Computed values

Formula & Symmetry & Case & Method & Remark & Result \\
\hline
wurtzite AlN & - & titanium–carbon complex (Ti_Al–C_N), charge +1, spin 1/2, about C3v symmetry, nucleus: Ti with 3 N at 1.92 Å and 1 C at 1.97 Å, part of the defect, 1.97 Å from the atom with the most spin & HSE06 & - & integrated spin magnetization in the atom's Voronoi volume 0.209 electrons; atomic s spin population ρs (PAW sphere) 0.026 electrons; local p-channel spin population (PAW-sphere projection) 0.027 electrons; d-orbital spin population in the atom's PAW sphere 0.187 electrons \\
RhSi & Pnma, no. 62 & random distribution of interstitial carbon, 6.0 defects per 100 lattice sites & PBEsol & the interstitials may not be on their most stable site; a cell changed shape, which a film might not allow & DOS at EF 0.29 states/(eV atom) \\
pristine W(110) & - & band of the antisymmetric Mo-Cl stretch of Cl bonded to Mo and W (one mode per cell) at the reacting site after the step MoCl5 → MoCl4* + Cl*, computational cell 1.1 nm² in area & PBEsol & the product may have lower forms & avg. bond length (stretching bonds) 2.413 angstrom \\
O vacancy in amorphous In–Y–O with a cation ratio In:Y of 5:1 & - & first shell of O site = 4 In, mean, n = 5 sites & HSE06 & a learned potential made the glass; not checked against measurements; the RPA puts such levels lower in energy; some of its traps are shallow in r2SCAN, and may ionise in a larger cell; leaves out sites that trap nothing; at some sites another trap is over 1 eV lower & transition level (0/2+) below Ec -0.30 eV; E_CBM − ε(+2/0), with any energy-lowering hop made in each charge state -0.37 eV; Ec − Et(+2/0), both charges kept at one site -0.02 eV \\
5 MoO2Cl2(g) + 11 Si2Cl6(g) + 10 H2(g) → Mo5Si3(s) + 19 SiCl4(g) + 10 H2O(g) & - & - & RPBE//rev-vdW-DF2 & this method missed its lab check, putting depositions too far uphill & electronic contribution to the reaction energy -7.48 eV; ΔG_rxn (200 °C, each gas at 1 bar) -7.34 eV; ΔG_rxn (300 °C, each gas at 1 bar) -7.60 eV; ΔG_rxn (400 °C, each gas at 1 bar) -7.81 eV \\
single Cd atom on freestanding 1H-MoTe2 monolayer with an Te divacancy formed by removing the top and bottom Te atoms of one column & - & adsorption configuration, supercell of 61 atoms excluding the adatom & HSE06+rVV10 on r2SCAN+rVV10 geometries & - & E_HOMO vs. vacuum level on the side with the atom -4.88 eV; lowest unoccupied eigenvalue aligned to the electrostatic vacuum potential on the atom's side -3.97 eV \\
Mo(CO)6 adsorbed on bare Cu(100) & - & coverage 0.99 per nm², intact & r2SCAN+rVV10 & this method missed its lab check; at best metastable, as a reacted form is lower in r2SCAN+rVV10 & E_ads (negative for stable adsorption) -0.92 eV \\
HCl* on Al3Ta(110) (Al-terminated) with 9.3 C per nm² pre-adsorbed & - & slab area 1.4 × 10⁻¹⁴ cm² per cell & r2SCAN+rVV10//rev-vdW-DF2 & the same calculation in rev-vdW-DF2 missed its lab check on clean surfaces; the surface itself rearranges; an adsorbed state may be short-lived; the layer has a lower arrangement that the search missed; the search may have missed a lower arrangement of the layer; may include a further rebuilding of the surface & adsorption energy (negative values indicate binding) -0.45 eV; ΔΔE_ads vs. clean surface (positive = weaker binding) -0.17 eV \\
Cl diffusion along the coincidence interface of Ir(111) with bcc Ta(110) & - & commensurate 6:5 supercell, rotated 19.5°, with Ta strained 0.8%/-1.3% & PBEsol & the same calculation in r2SCAN missed its lab check; an idealized interface; metastable, as the host can rebuild around the defect & E_seg relative to the most stable bulk Ir site (negative = bound) -1.63 eV \\
Ti5 cluster on Ag(111) & - & not reacted with the substrate & PBEsol & the same calculation in r2SCAN+rVV10 missed its lab check & ΔE(upright or heaped − flat-lying) -0.20 eV \\
(0001) surface of α-quartz SiO2 bearing 9.7 geminal silanols per nm² & - & band of the O-H stretch of hydrogen-bonded OH bonded to Si (the higher in wavenumber of 2 such; one mode per cell) at the reacting site after the step O-H* + SiMe3(NMe2) → O-SiMe3* + HNMe2, computational cell 1.4 nm² in area & rev-vdW-DF2 & such values missed their lab check in r2SCAN+rVV10; the product may have lower forms & harmonic frequency 3353 cm⁻¹ \\
o-Hf0.5Zr0.5O2(100)/a-SiO2 heterostructure & - & Hf atom (bonded to 6 O at 2.01 to 2.72 Å and 1 F at 2.11 Å; bonded to the added F; 0.8 Å into the orthorhombic Hf0.5Zr0.5O2 from the interface) at an O vacancy with added F (charge -1; 0.7 Å into the orthorhombic Hf0.5Zr0.5O2 from the interface) in a stack & HSE06 & one small model of the interface; the alloy is an ordered stand-in & ground-state intrinsic atomic orbital (IAO) charge on the hafnium atom 1.68 e \\
amorphous oxide of In and Ga in the atomic ratio 1:5 & - & O atom (bonded to 1 In and 2 Ga; 2.68 Å from the defect) at interstitial H (charge -1; as H on metal; nearest metals Ga at 1.5 Å, In at 2.3 Å, Ga at 2.3 Å, Ga at 3.5 Å and Ga at 3.5 Å) & LAK on r2SCAN geometries & such values missed their lab check; a learned potential made the glass; usually not the lowest form at this charge; includes a lasting rearrangement of the glass & ¹⁷O quadrupolar coupling constant C_Q 4.26 MHz \\
Ru(0001) surface with a 1/4 ML p(2×2) oxygen adlayer in hcp hollow sites & - & Br atom (bonded to Ti, and to 2 Ru of the surface; Br-Ti 2.86 Å, Br-surface Ru 2.61 to 2.62 Å) of intact adsorbed TiBr4, surface coverage 0.99 nm⁻² & r2SCAN ΔSCF on r2SCAN+rVV10 geometries & its lab check passed, but had no case like this; partly dissociated, with a bond stretched by over 18%; at best metastable, as a reacted form is lower; a bond of the surface opens & Br 3d5/2 BE (vs. EF, one-point calibration to experiment) 68.95 eV \\
amorphous HfO2 between TiN(001) electrodes & - & added N atom (bonded to 3 Hf at 2.09 to 2.14 Å and 1 Ti at 2.11 Å; 2.2 Å into the amorphous HfO2 from the electrode's outer plane) at interstitial N (2.2 Å into the amorphous HfO2 from the electrode's outer plane) in a stack & r2SCAN & one small model of the interface; the stack has a lower, rebuilt form; includes a wider rearrangement of the stack & net atomic charge of N from Bader analysis of the ground state -1.74 e; number of electrons gained by the core-ionized atom in bands within ~1 eV of EF -0.01 \\
amorphous Ga-Zn oxide (Ga:Zn = 1:2) & - & O atom (neighbours Ga at 1.93 Å (which has 4 O), Zn at 1.95 Å (4 O), Zn at 2.00 Å (4 O), Zn at 2.11 Å (5 O); 1.43 Å from the defect) at an O vacancy (charge +2; the missing O was bonded to 1 Ga and 3 Zn; nearest metals Ga at 1.8 Å, Zn at 2.2 Å, Zn at 2.3 Å, Zn at 2.3 Å and Zn at 3.1 Å) & r2SCAN & such values missed their lab check; a learned potential made the glass; the sign means little, as η is near 1 & ¹⁷O quadrupolar coupling constant C_Q 2.16 MHz; electric field gradient asymmetry parameter 0.87 \\
Mo/o-Hf0.5Zr0.5O2/Mo stack in short circuit ((001)-oriented Pca2_1 film, (110)-oriented metal) & - & 8 cation planes thick, ordered alloy, bcc Mo strained to fit the film, abrupt single-domain model, polarization counted from cubic fluorite, with V in place of all the outermost cations and 1/2 O added for each outermost cation at its top interface, at the top electrode & PBEsol on r2SCAN+rVV10 geometries & the same calculation in r2SCAN+rVV10 missed its lab check; sensitive to spin; includes any change in the interface's bonding & electron barrier change ΔΦn upon polarization switching (away from the electrode minus toward it) -0.09 eV \\
Al6Re & Cmcm & 0.2 at.% excess Al & RPBE + dilute-defect thermodynamics & the same calculation in r2SCAN missed its lab check on diffusion in compounds & c-axis effective activation energy for diffusion mediated by Al vacancies at 300 °C, E_f + Em 1.67 eV; apparent activation energy for diffusion parallel to c by the Al interstitial mechanism at 300 °C, formation and migration energies combined 1.58 eV \\
amorphous multicomponent oxide with In, Ga and Zn cations in a mole ratio of 4:1:1 & - & O atom (bonded to 3 In and 1 Zn at 2.08 to 2.43 Å), defect-free, melt-quenched sample 7 & LAK on r2SCAN geometries & such values missed their lab check; a learned potential made the glass & ¹⁷O quadrupolar coupling constant C_Q -3.81 MHz \\
Co replacing Si at the (101) twin boundary of C54-type TiSi2 & - & 2.49 solute atoms per nm², with a the shortest axis and c the longest & r2SCAN & - & shortest Co–Si interatomic distance 2.41 angstrom; shortest Co–Ti interatomic distance 2.57 angstrom; q_Bader(Co solute) -0.36 e; normal expansion relative to the clean grain boundary 0.00 angstrom \\
a-Al2O3/a-InGa3Zn2O8 stack & - & O atom (bonded to 1 H at 1.00 Å and 2 Al at 1.78 to 1.86 Å; bonded to the added H; 1.9 Å into the amorphous Al2O3 from the interface) at an O vacancy with added 2 H (charge +4; 0.4 Å into the amorphous Al2O3 from the interface) in a stack & PBEsol ΔSCF on HSE06 geometries & atoms' shifts narrowly missed their lab check; one small model of the interface; includes a wider rearrangement of the stack; an unsure alignment; the passivant doesn't stay bonded at the defect & O 1s chemical shift from the average binding energy in the bulk-like region of the amorphous Al2O3 in the absence of the defect 2.13 eV; initial-state O 1s CLS vs. the mean line of the defect-free a-Al2O3 interior 1.83 eV; total minus initial-state O 1s BE shift, both measured from the mean line inside the amorphous Al2O3 with the defect absent 0.30 eV \\
monoclinic Ga2O3 & - & silicon–carbon complex (Si_Ga–C_O), q = 0, S = 1/2, Ga site (4 O neighbors, d_avg = 1.84 Å) and O site (3 Ga neighbors, d_avg = 1.87 Å), point group ~C1 & r2SCAN on HSE06 geometries & - & total net spin on carbon atoms 0.80 electrons; total net spin on gallium atoms 0.00 electrons; total net spin on oxygen atoms 0.17 electrons; total net spin on silicon atoms 0.03 electrons \\
amorphous multicomponent oxide with In, Ga and Zn cations in a mole ratio of 1:4:1 & - & Ga atom (bonded to 4 O; 3.68 Å from the defect) at an O vacancy holding two H (charge 0; as two H on metals; the missing O was bonded to 3 Ga; nearest metals Ga at 2.1 Å, Ga at 2.3 Å, Ga at 2.9 Å, Zn at 3.0 Å and Ga at 3.2 Å) & HSE06 on r2SCAN geometries & such values missed their lab check; a learned potential made the glass; includes a lasting rearrangement of the glass & ⁷¹Ga quadrupole coupling C_Q (eQV_zz/h) -14.1 MHz \\
the reaction CCHC* → CHC* + C* on Rh(211) precovered with 19.7 O per nm² & - & 1.07 nm² cell & harmonic transition-state theory on RPBE//rev-vdW-DF2 & the surface itself rearranges; the layer rearranges into a higher form than its reference, and a lower one may exist; may include a further rebuilding of the surface & log10(k1/s⁻¹), forward step, T = 200 °C -8.3; log10(k1/s⁻¹), forward step, T = 300 °C -4.4; log10(k1/s⁻¹), forward step, T = 400 °C -1.6 \\